First-principles data

## alpha-quartz SiO2 (space group P3221), S on O's site next to interstitial F, in its lowest form at each charge
HSE06 results
remark: not checked against measurements
change in defect formation energy at -1.5% volumetric strain under hydrostatic deformation, charge state -1, Fermi level at the VBM: 131 meV
change in defect formation energy at +1.5% volumetric strain under hydrostatic deformation, charge state -1, Fermi level at the VBM: -123 meV
strain-induced shift in formation energy under -2% in-plane biaxial strain on (001), q = -1, E$_{F}$ = E$_{VBM}$: 344 meV
change in defect formation energy at -1% strain under uniaxial stress along [100] for charge state -1, most favorable orientation, Fermi level at the VBM: 47 meV
change in defect formation energy at +1% strain under uniaxial stress along [100] for charge state -1, most favorable orientation, Fermi level at the VBM: -122 meV

## bare monoclinic WO3(001), band of the W-O stretch of O bonded to Mo and W (mixed with the Mo-O stretch of O bonded to Mo and W; Mo-Cl stretch of Cl bonded to Mo; one mode per cell) at the reacting site after the step MoO2Cl2 → MoO2Cl* + Cl*, 1.1 nm² cell
r²SCAN+rVV10 results
remark: not checked against measurements; the product may have lower forms; less sure, as it couples to atoms that were held
absolute IR intensity A per cell (E-field perpendicular to the surface): 32 km/mol

## titanium silicide TiSi (space group Pnma), vacancy-mediated migration of Rh, on Ti's site, paired with a vacancy of Ti, axes b < c < a
optB86b-vdW on r²SCAN geometries results
remark: not checked against measurements
E$_{b}$(solute–vacancy), with E$_{b}$ > 0 for attraction: 0.46 eV

## polar orthorhombic HfO$_{2}$ (space group Pca2$_{1}$), La atom occupying a Hf lattice site neighboring a N atom occupying an O lattice site, in its lowest form at each charge
DD-r²SCAN results
remark: the supercell may bias an open shell's anisotropy; not checked against measurements
strain derivative of the defect formation energy, dE_f/dε, for biaxial tension in the (001) plane, q = +1, E$_{F}$ at the VBM: -259 meV/%
dE_f/dε (uniaxial stress ∥ [100], tensile ε > 0, q = +1, E$_{F}$ = E$_{VBM}$): -119 meV/%

## reaction AlCl3* → AlCl2* + Cl* on Al/Sc-terminated Al3Sc(111) precovered with 2.5 (MeCp) per nm², 2.03 nm² cell
harmonic transition-state theory on optB88-vdW//rev-vdW-DF2 results
remark: the same calculation in rev-vdW-DF2 missed its lab check on clean surfaces' barriers; the surface itself rearranges; the layer rearranges into a higher form than its reference, and a lower one may exist; an adsorbed state may be short-lived; it may split as it lands; the saddle has no imaginary mode on a rigid slab; may include a further rebuilding of the surface; may be too fast, as any rise to the separated fragments isn't counted
log10(k$_{f}$/s⁻¹) at 200 °C: 12.1
log10(k$_{f}$/s⁻¹) at 300 °C: 12.1
log10(k$_{f}$/s⁻¹) at 400 °C: 12.1

## wurtzite Al$_{0.75}$Sc$_{0.25}$N:C,O (2.08% C and 2.08% O on an anion-site basis), stress-free, one quasi-random Al36Sc12CN46O cell, uniform polarization reversal through the layered hexagonal structure
LDA results
remark: not checked against measurements
transition-state energy for polarization switching, relative to the initial polar state: 77.7 meV per formula unit
end-point energy difference of the switching path (final minus initial) at fixed dopant arrangement: 5.7 meV per formula unit
P$_{s}$ along c (ΔP/2): 112.3 μC cm⁻²

## interface-adjacent H interstitial in the Al$_{2}$SiO$_{5}$/GaN(0001) heterostructure, 2.8 Å into the amorphous Al2SiO5 from interface 2, the N face, (000-1), of GaN against Al2SiO5, bonded to 1 O at charge +1, bonded to 1 Al at charge -1
r²SCAN results
remark: one site in one model; shallow levels aren't counted; its depth differs with its charge
lowest-energy charge state with the Fermi level at the GaN valence band edge: 1 e
stable charge state at the CBM of GaN: -1 e

## β-Si$_{3}$N$_{4}$(0001) covered with NH$_{2}$ (6.0 nm⁻²) and NH (6.0 nm⁻²), band of the antisymmetric Mo-Cl stretch of Cl bonded to Mo (one mode per cell) at the reacting site after the step N-MoCl4* + NH3 → N-MoCl3(NH2)* + HCl (earlier: MoCl5 binds at N-H and loses Cl as HCl; one surface proton had also moved), 1.5 nm² cell
r²SCAN+rVV10 results
remark: such values missed their lab check in r2SCAN+rVV10; the product may have lower forms; less sure, as it couples to atoms that were held
vibrational frequency in the harmonic approximation: 325 cm^-1
harmonic frequency with H replaced by D: 324 cm^-1